| Crystal | Case | Theory | Remark | Highest filled level relative to the wurtzite phase's (aligned at the anions) [eV] | Lowest empty level relative to the wurtzite phase's (aligned at the anions) [eV] |
|---|---|---|---|---|---|
| zinc blende AlN with Sc on 16.7% of the cation sites | stress-free, one quasi-random Al40Sc8N48 cell | HSE06 on r2SCAN+rVV10 geometries | not checked against measurements | -0.24 | -0.77 |
| (Zn, Ti)-codoped GaN in the rocksalt structure (4.17% and 4.17% of cation sites, respectively) | stress-free, one quasi-random Ga44Zn2Ti2N48 cell | HSE06 on r2SCAN+rVV10 geometries | not checked against measurements | 0.18 | -1.07 |
| zinc blende ZnO with Be on 8.33% of the cation sites | stress-free, one quasi-random Zn44Be4O48 cell | HSE06 on r2SCAN+rVV10 geometries | not checked against measurements | 0.00 | -0.11 |
| (Ca, Hf)-codoped GaN in the rocksalt structure (25% and 25% of cation sites, respectively) | stress-free, one quasi-random Ga24Ca12Hf12N48 cell | HSE06 on r2SCAN+rVV10 geometries | not checked against measurements | -0.22 | 0.19 |